DFT results

Formula & Space group & Case & Theory & Remark & Result \\
\hline
orthorhombic ordered Sc0.2Al0.8N & Immm & - & DFT (PBEsol) & - & mean electron effective mass 0.49 m_e \\
rhombohedral Pt4CuSe8 & R-3m & neutral Pt self-interstitial, 26 atoms per supercell, pure elements as reference & DFT (PBEsol) & - & formation energy 0.69 eV \\
orthorhombic Ba6Au3AsP2 & Immm & - & DFT (PBEsol) & - & shear modulus (Hill average) 24.66 GPa; Young's modulus (Hill average) 62.09 GPa; energy of mixing from Ba2AuP and Ba2AuAs in the Fm-3m structure -0.395 meV/atom; Poisson's ratio (Hill average) 0.259; longitudinal speed of sound in a polycrystal 3.216 km/s; transverse speed of sound in a polycrystal 1.833 km/s \\
cubic K2SiH6 & Fm-3m & - & hybrid DFT (HSE06) & - & computed widest gap near the Fermi level 3.093 eV; computed gap between filled and empty levels 3.093 eV \\
CoTe & P4/nmm & Au substituting for Co, 1 in 16 & r²SCAN+rVV10 & - & lattice constant a 3.727 Å; lattice constant c 6.080 Å; mean distance from the doped site to its 8 nearest neighbours 2.665 Å; change in volume per atom 1.489 % \\
L10 NiPt & - & Zn-on-Ni substitution, 1-in-16 replacement & SOGGA & - & density of states within about 0.4 eV of the Fermi level 1.469 states/eV per atom; spin polarisation near the Fermi level -34.81 %; net spin moment of the cell 15.55 μB; largest spin moment on one atom 0.751 μB \\
hexagonal Ti3SiN2 & P63/mmc & neutral vacancy on the Ti sublattice (3-fold site), 48 atoms per supercell, pure elements as reference & DFT (PBEsol) & - & formation energy 3.28 eV \\
tetragonal Pd7In(100) surface & I4/mmm & film 3.9 angstroms in thickness & hybrid DFT (HSE06) & - & computed band gap 0.00 eV \\
monoclinic Hf4Cu11Ni & Cm & - & PET-OMat-S (machine-learned potential) & - & volume 14.0 Å³/atom \\
orthorhombic CoPSe(001) surface & Pbca & film 16.6 angstroms in thickness & r²SCAN+rVV10 & doubtful: it includes the strain energy of another functional's geometry & surface energy 0.94 J/m2 \\
tetragonal Sr2TeH2(100) surface & I4/mmm & film 6.2 angstroms in thickness & hybrid DFT (HSE06) & doubtful: the run may have ended in a false, metastable or unconverged electronic or spin state & computed smallest direct gap 1.073 eV \\
Rb2PdAgF6 & I4/mmm & neutral F vacancy (site 1 of 2), 30-atom cell & DFT (r2SCAN) & - & density of states within about 0.4 eV of the Fermi level 0.223 states/eV per atom \\
tetragonal Ca5Mg4Al(110) surface & P4/mmm & film 8.2 angstroms in thickness & DFT (PBEsol) & - & work function 3.21 eV \\
Pb5Sn3Te8 & Cmmm & neutral Sn vacancy (site 2 of 2), 32-atom cell, from the pure elements & DFT (PBEsol) & - & formation energy 1.49 eV \\
MoRu3Al2 & P4/mmm & (101) surface, 8.5 Å film & HISS & - & work function 4.19 eV \\
orthorhombic Nb5Ni(100) surface & Cmmm & film 9.1 angstroms in thickness & r²SCAN+rVV10 & - & work function 4.45 eV \\
tetragonal HfNbAg(100) surface & P4/nmm & film 8.5 angstroms in thickness & r²SCAN+D3(BJ)-ATM+SOC & - & work function 3.66 eV \\
tetragonal ScPt6Al & P4/mmm & neutral Al-on-Sc antisite, 32 atoms per supercell, pure elements as reference & DFT (PBEsol) & - & formation energy 1.54 eV \\
tetragonal CsF2 & I4/mmm & K-on-Cs substitution, 12.5% K doping & BEEF-vdW & - & density of states within about 0.4 eV of the Fermi level 0.837 states/eV per atom \\
cubic Ti3Ru(110) surface & Fm-3m & film 6.6 angstroms in thickness & DFT (PBEsol) & - & surface energy 2.12 J/m2 \\
tetragonal Ca2Rh3NiGa4 & P-4m2 & - & rMS-RPBEl & - & density of states within about 0.4 eV of the Fermi level 0.385 states/eV per atom \\
WGe2 & I4/mmm & Pd substituting for W, 1 in 9 & revTPSS & - & density of states within about 0.4 eV of the Fermi level 0.257 states/eV per atom \\
tetragonal ordered Cd0.2Zn0.8S0.8Se0.2 & I-4m2 & - & HISS & - & computed smallest direct gap 3.150 eV \\
monoclinic Co4NiCu2 & C2/m & - & EAM (force field) & - & transverse speed of sound in a polycrystal 2.718 km/s; elastic Debye temperature 404.0 K \\
ScHfCu & I4mm & - & hybrid DFT (HSE06) & - & density of states within about 0.4 eV of the Fermi level 0.884 states/eV per atom \\
tetragonal La5NS4(100) surface & I4/mmm & film 8.1 angstroms in thickness & hybrid DFT (HSE06) & doubtful & density of states within about 0.2 eV of the Fermi level 0.395 states/eV per atom \\
orthorhombic Rb2LiSb & Cmcm & - & DFT-LDA & doubtful: it includes the strain energy of another functional's geometry & formation energy -0.49 eV/atom \\
hexagonal SrCu3 & P63/mmc & - & hybrid DFT (HSE06) & - & computed band gap 0.00 eV \\
C15 TiCo2 & Fd-3m & Sb-on-Ti substitution, 1-in-16 replacement & DFT (r2SCAN) & - & density of states within about 0.4 eV of the Fermi level 1.022 states/eV per atom; spin polarisation near the Fermi level -32.19 % \\
monoclinic ordered Ga0.5Al0.5As0.5Sb0.5(010) surface & Cm & film 8.0 angstroms in thickness & hybrid DFT (HSE06) & doubtful: it includes the strain energy of another functional's geometry & surface energy 0.43 J/m2 \\
orthorhombic La4NiPdN4 & Cmmm & - & PET-OMat-S (machine-learned potential) & - & transverse speed of sound in a polycrystal 2.502 km/s; elastic Debye temperature 320.5 K \\
tetragonal TiIr2Cu & P4/mmm & Pd-on-Cu substitution, 1-in-8 replacement & DFT (PBEsol) & - & density of states within about 0.4 eV of the Fermi level 0.703 states/eV per atom \\